DFT results

| Compound | Symmetry | System | Method | Remark | Energy of formation [eV per atom] |
|---|---|---|---|---|---|
| tantalum tungsten rhenium phosphide TaWReP3 | Cm | - | vdW-DF-cx | - | -0.52 |
| Ti2NiZn | P4/mmm | - | DFT-PBE | - | -0.25 |
| SrNiSi2O6 | C2/c | - | DFT-PBE | - | -2.45 |
| ZrGe3O8 | P2/c | P2/c order with 25% unlike pairs | DFT-PBE | doubtful: it includes the strain energy of another functional's geometry | -1.98 |
| W6PtPd intermetallic | P4/mmm | - | DFT (r2SCAN) | - | 0.14 |
| InB2P3 | Cmcm | - | rev-vdW-DF2 | - | 0.18 |
| AuAg9In2 | Cmmm | - | optB88-vdW | - | -0.03 |
| Na2La2Zr3O10 | I4/mmm | - | DFT (r2SCAN) | - | -3.32 |
| NbPI | P3m1 | - | DFT (r2SCAN) | doubtful: it includes the strain energy of another functional's geometry | -0.32 |
| zirconium titanium tantalum silicide Zr2TiTaSi8 | P2 | - | DFT-PBE | doubtful: it includes the strain energy of another functional's geometry | -0.53 |
| magnesium zinc oxide MgZn2O3 | P3m1 | - | DFT (LDA) | - | -2.25 |
| sodium aluminum telluride NaAlTe2 | I4/mcm | - | DFT-PBEsol | - | -0.65 |